DFT results

With rVV10, we obtain for a two-dimensional (2D) nanosheet of hexagonal BN in P-6m2 (N = 3 layers) an average nearest-neighbor distance of 1.456 angstrom, a thickness between the outermost atoms of 6.657 angstrom and an average interlayer spacing of 3.328 angstrom.
Calculations on the (010) face of M'-LuTaO₄ (5.4 Å thick film) with DFT-PBE yield a VBM depth below vacuum of 7.56 eV.